Calculated properties

[HSE06 hybrid DFT] diamond cubic Si (Fd-3m), Zn on Si's site next to interstitial Ni (remark: another spin is within 0.1 eV): M_tot (q = 0) = 2 μ_B
[r²SCAN with HSE06 band edges] double perovskite Sr₂DyNbO₆, strontium on the dysprosium site: N_unpaired (excluding 4f, q = +1) = 0.00, N_unpaired (excluding 4f, q = 0) = 1, N_unpaired (excluding 4f, q = -1) = 0.00
[r²SCAN+rVV10] MnIn₂Se₂S₂ (R3m): calculated 1L band gap = 0.00 eV
[r2SCAN meta-GGA] Ag₂TeO₄ (001) surface (C2/c), outermost layer half a plane of Ag, subsurface O: surface energy σ = 0.60 J/m^2
[r²SCAN with HSE06 band edges] SrSnTeO₆ (P312), hydrogen in an interstitial position: number of unpaired spins in charge state +1 = 0.00, number of unpaired spins in charge state 0 = 1, number of unpaired spins in charge state -1 = 0.00
[r2SCAN meta-GGA] NaNd₂OsO₆ (11-3) surface (P2₁/c), outermost layer O, subsurface 2 O (remark: 4f moments left out): sphere-integrated magnetic moment of the topmost osmium atoms = 1.18 μ_B
[r2SCAN meta-GGA] SrCaCu(PO₄)₂ (001) surface (P-1), outermost layer Sr, subsurface 2 O: onset of empty surface states below the bulk CB edge = 0.20 eV, isotropic part of the surface stress tensor (positive for tension) = -0.4 N/m
[r2SCAN meta-GGA] Hf0.5V0.5N (Fm-3m), random alloy: mean separation between nearest-neighbor hafnium and nitrogen atoms = 2.21 Å, mean separation between nearest-neighbor vanadium and nitrogen atoms = 2.20 Å
[HSE06 hybrid DFT] AlN, migration of the iron interstitial, q=0, unpaired electrons: 2 (remark: 2 of the search's elastic bands or relaxations gave no result, which could hide a lower path; r2SCAN's value in the smaller cell, where this and the later corrections are taken, differs from the larger cell's by 0.24 eV; this method missed its lab check): barrier height for (0 0 1) in-plane migration = 1.09 eV
[r2SCAN meta-GGA] GaAl₂N₃ (Cc), self-trapped electron polaron (remark: no self-trapped carrier was found): polaron self-trapping energy = 0.00 eV
[HSE06 hybrid DFT] cubic CaF₂, calcium–fluorine divacancy (remark: the host may rearrange around v_Ca(0)): association energy for neutral defects (positive means attraction) = 7.02 eV
[r2SCAN meta-GGA] zinc-blende Si₀.₅Ge₀.₅ (F-43m), antimony replacing silicon paired with a silicon vacancy defect, ordered mixed crystal (remark: Sb_Si–v_Si(-1) can rearrange into a lower defect; Sb_Si–v_Si can rearrange into a lower defect): association energy for Sb_Si (q = +1) + Vac_Si (q = -2) → (Sb_Si-Vac_Si) (q = -1) (positive means attraction) = 0.83 eV
[r²SCAN with HSE06 band edges] SrCa4O5 (C2/m), Sr vacancy, in the growth that favours it most: defect formation energy with E_F halfway between the VBM and CBM = 0.29 eV
[r2SCAN meta-GGA] alpha-quartz SiO₂ (P3₂21), aluminum replacing silicon paired with sulfur replacing oxygen: (+1/+2) double donor level above the valence band = 0.82 eV, (0/+1) donor level above the valence band = 0.77 eV, acceptor ionization energy (−1/0) = 2.20 eV
[HSE06 on a learned potential's paths] α-GeSe, Vac_Ge migration, ion charge: 2, path: the easiest: E_mig = 0.90 eV
[r²SCAN+rVV10] Cd0.75Ti0.25S (P63mc), random alloy: formation enthalpy = -0.84 eV atom⁻¹
[r2SCAN meta-GGA] CaHfS₃ (Pnma), self-trapped electron polaron (remark: no self-trapped carrier was found): polaron self-trapping energy = 0.00 eV
[r2SCAN meta-GGA] Heusler Pd₂ZrIn (100) surface, outermost layer 2 Pd, subsurface ZrIn: workfunction = 4.46 eV
[r²SCAN+rVV10] rock-salt CsH (100) surface (Fm-3m), outermost layer CsH, subsurface CsH: outward relaxation of surface Cs atoms relative to the slab center = 0.00 Å, outward relaxation of surface H atoms relative to the slab center = -0.05 Å
[r2SCAN meta-GGA] palmierite-type Sr₃V₂O₈ (01-15) surface, outermost layer O, subsurface 2 O: outward relaxation of surface O atoms relative to the slab center = 0.04 Å
[r²SCAN+rVV10] Si2HI (P21): calculated 1L band gap = 1.49 eV, calculated monolayer band gap with spin-orbit coupling = 1.47 eV
[r²SCAN with HSE06 band edges] Ba₂LaBiO₆ (C2/m), tin replacing bismuth: ZPL of the conduction-band-to-defect transition (initial charge state 0) = 2.38 eV, relaxation energy for electron capture in charge state 0 = 1.13 eV, mean energy of the phonons coupled to electron capture by a center of charge 0 = 46 meV, HR factor S, lower limit (e⁻ capture, charge state 0) = 24.3, classical ΔE_b for nonradiative electron capture at charge 0 = 0.35 eV, E_em (radiative e⁻ capture, initial charge 0) = 1.25 eV
[r2SCAN meta-GGA] GeV₄S₈ (001) surface (I-4m2), outermost layer 4 S, subsurface 2 V, from the bulk band edges: electron affinity = 5.29 eV
[r2SCAN meta-GGA] LiIO₃ (010) surface (Pna2₁), outermost layer O, subsurface O, from the bulk band edges: VBM depth below vacuum = 7.68 eV
[r²SCAN+U] NiAl₂O₄ (001) surface (P4₁22), outermost layer half a plane of Al, subsurface NiAlO₄: surface energy σ = 1.92 J/m^2
[r2SCAN meta-GGA] Y₂P₄O₁₃ (110) surface (C222₁), outermost layer O (out of YPO₂), subsurface O, YPO (out of YPO₂) and O: surface energy σ = 0.66 J/m^2
[r2SCAN meta-GGA] ordered TiGe₀.₂₅Si₁.₇₅ (P-1), single Ge ↔ Si site swap, charge: 0: energy cost of swapping two nearby atoms = -0.01 eV
[r2SCAN meta-GGA] Ca₂Hf₃O₈ (110) surface (C2/m), outermost layer O, subsurface O and Ca: surface energy σ = 1.24 J/m^2
[r2SCAN meta-GGA] Hf₂NiRuSb₂ (001) surface (I-42d), outermost layer Ru (out of NiRu), subsurface Hf₂Sb₂, from the bulk band edges: electron affinity = 3.39 eV
[r2SCAN meta-GGA] CrN (011) surface (Immm), outermost layer half a plane of N, subsurface Cr, from the bulk band edges: VBM depth below vacuum = 6.00 eV
[r2SCAN meta-GGA] SrRu2SiP (I4mm), (001) surface, ending in P over 2 Ru: workfunction = 5.35 eV
[r²SCAN+rVV10 with HSE06 band edges] LaInGeS₄ (P2₁), tin replacing indium: (−1/+1) transition level above the valence band = 1.33 eV, (−1/+1) transition level below the conduction band = 0.84 eV